According to DFT (r2SCAN), a molybdenum dopant on a titanium site in tetragonal Ti2TaMn (space group P4/mmm) (site fraction 1/16) has a density of states within about 0.4 eV of the Fermi energy of 0.907 states/eV per atom. According to vdW-DF2, IrPtGe2 (space group P21/m) has a density of states within about 0.4 eV of the Fermi energy of 0.224 states/eV per atom. According to rVV10, trigonal ZrPt2S2Se4 (space group P3m1) has a density of states within about 0.4 eV of the Fermi energy of 0.194 states/eV per atom, an arithmetic mean of the Voigt and Reuss shear moduli of 27.73 GPa, a VRH-averaged elastic modulus E of 69.14 GPa, a second-order elastic constant C11 of 140.8 GPa, a second-order elastic constant C12 of 41.00 GPa and a second-order elastic constant C13 of 22.17 GPa. At the hybrid DFT (HSE06) level, a neutral titanium vacancy (next to 6 N) in triclinic Ti2Nb4CN5 (space group P1) (36-atom supercell) shows a density of states within about 0.4 eV of the Fermi energy of 0.309 states/eV per atom. At the DFT (r2SCAN) level, tetragonal NiSe2 (space group I41/amd) shows a density of states within about 0.4 eV of the Fermi energy of 0.430 states/eV per atom. According to DFT (PBEsol), a neutral magnesium vacancy in tetragonal Mg2Sc3Hf (space group P4/mmm) (24-atom supercell) has a density of states within about 0.4 eV of the Fermi energy of 1.218 states/eV per atom. At the DFT (PBEsol) level, a lead dopant on a titanium site (site 1 of 2) in hexagonal Ti4ZnInO2 (space group P-6m2) (site fraction 1/16) shows a density of states within about 0.4 eV of the Fermi energy of 0.644 states/eV per atom. At the DFT (r2SCAN) level, tetragonal MoPtNi2 (space group I4/mmm) shows a density of states within about 0.4 eV of the Fermi energy of 0.806 states/eV per atom. According to EV93, monoclinic Fe5Co3Pt8 (space group Pm) has a density of states within about 0.4 eV of the Fermi energy of 0.748 states/eV per atom, a spin polarization P close to the Fermi level of -52.87 % and a maximum local spin moment of 3.137 μ_B. According to r2SCAN+rVV10, Ba3Pd2Zn4 (space group C2/m) has a density of states within about 0.4 eV of the Fermi energy of 0.615 states/eV per atom. At the DFT (LDA) level, a cobalt dopant on a nickel site in tetragonal Sc3PdNi2 (space group P4/mmm) (site fraction 1/8) shows a density of states within about 0.4 eV of the Fermi energy of 0.701 states/eV per atom. According to DFT (r2SCAN), an antimony dopant on an arsenic site (4-fold site) in monoclinic YCuAs2 (space group C2/m) (site fraction 1/16) (remark: doubtful: the cells may differ in a second way, such as a distortion that only some of them made, so their differences needn't come from the stated change) has a density of states within about 0.4 eV of the Fermi energy of 0.181 states/eV per atom. According to DFT (PBEsol), a nitrogen dopant on a carbon site in hexagonal Nb4C2SiGe (space group P-6m2) (site fraction 1/8) has a density of states within about 0.4 eV of the Fermi energy of 0.398 states/eV per atom. According to OFR2, trigonal YNiSn (space group P31m) has a density of states within about 0.4 eV of the Fermi energy of 0.451 states/eV per atom. According to TASK, a neutral platinum-on-iridium antisite (next to 8 Al and 2 Cu) in tetragonal Ir2PtCuAl8 (space group P422) (24-atom supercell) has a density of states within about 0.4 eV of the Fermi energy of 0.362 states/eV per atom. At the DFT (PBEsol) level, orthorhombic ordered Hf0.75Zr0.25Ru (space group Pmmm) shows a density of states within about 0.4 eV of the Fermi energy of 0.309 states/eV per atom. At the DFT (LDA) level, a neutral carbon vacancy in orthorhombic GeSi6C (space group Pmm2) (32-atom supercell) shows a density of states within about 0.4 eV of the Fermi energy of 0.171 states/eV per atom. According to DFT (PBEsol), La substituting for Ca in Ca2RhAl3 (space group R-3m) (1 in 8) has a density of states within about 0.4 eV of the Fermi energy of 0.539 states/eV per atom. At the AM05 level, a lutetium dopant on an yttrium site (12-fold site) in monoclinic Y3Cu4Si4 (space group C2/m) (site fraction 1/9) shows a density of states within about 0.4 eV of the Fermi energy of 0.244 states/eV per atom. At the DFT (PBEsol) level, a magnesium dopant on an indium site in tetragonal InBi (space group P4/nmm) (site fraction 1/16) (remark: doubtful) shows a density of states within about 0.4 eV of the Fermi energy of 0.364 states/eV per atom. At the hybrid DFT (HSE06) level, Mo3Cr (space group Pm-3n) shows a density of states within about 0.4 eV of the Fermi energy of 0.449 states/eV per atom. According to AM05, Pb substituting for Bi in Sr3Pd4Bi2Sb2 (space group P-3m1) (1 in 8) has a density of states within about 0.4 eV of the Fermi energy of 0.360 states/eV per atom. At the HISS level, a neutral titanium vacancy in tetragonal TiNbMo6 (space group P4/mmm) (32-atom supercell) shows a density of states within about 0.4 eV of the Fermi energy of 0.544 states/eV per atom. At the r2SCAN+D3(BJ) level, a neutral germanium-on-gallium antisite (site 3 of 3) in tetragonal Sr2Zn3Ga4Ge (space group P-4m2) (30-atom supercell) shows a density of states within about 0.4 eV of the Fermi energy of 0.296 states/eV per atom.